Calculated properties

PBEsol predicts that AmCl3(0001) [P63/m] (4.1 Å film) has a mean distance to the nearest neighbour of 2.708 Å, a distance between the film's outermost nuclei of 2.938 Å and a shortest distance between two atoms of 2.708 Å.
PBEsol predicts that the (110) surface of TiCrIrZn [F-43m] (10.7 Å film) has a mean distance to the nearest neighbour of 2.525 Å, a distance between the film's outermost nuclei of 8.976 Å and a shortest distance between two atoms of 2.444 Å.
r2SCAN predicts that Ni2Pt(001) [Cmcm] (9.2 Å film) has a mean distance to the nearest neighbour of 2.497 Å, a distance between the film's outermost nuclei of 7.412 Å and a shortest distance between two atoms of 2.439 Å.
r2SCAN predicts that Pd3Co2(10-11) [R-3m] (4.6 Å film) has a mean distance to the nearest neighbour of 2.452 Å, a distance between the film's outermost nuclei of 3.985 Å and a shortest distance between two atoms of 2.326 Å.
r2SCAN predicts that the (10-10) surface of Ti6CuTe2 [P-62m] (6.1 Å film) has a mean distance to the nearest neighbour of 2.587 Å, a distance between the film's outermost nuclei of 4.403 Å and a shortest distance between two atoms of 2.416 Å.
PBEsol predicts that a (010) film of MgCdZn3Te5 (about 9 Å thick (on the ordered crystal's own axes), with Se for the outermost Te) has a mean distance to the nearest neighbour of 2.519 Å, a height between the outermost atoms of 6.748 Å and a distance from a replaced site to the nearest atom of the rest of the film of 2.409 Å.
r2SCAN predicts that Al2CuSe3I(010) [Cm] (9.7 Å film) has a mean distance to the nearest neighbour of 2.357 Å, a distance between the film's outermost nuclei of 9.119 Å and a shortest distance between two atoms of 2.245 Å.
r2SCAN predicts that Sn4PSe3(100) [I4/mmm] (8.7 Å film) has a mean distance to the nearest neighbour of 2.790 Å, a distance between the film's outermost nuclei of 5.785 Å and a shortest distance between two atoms of 2.467 Å.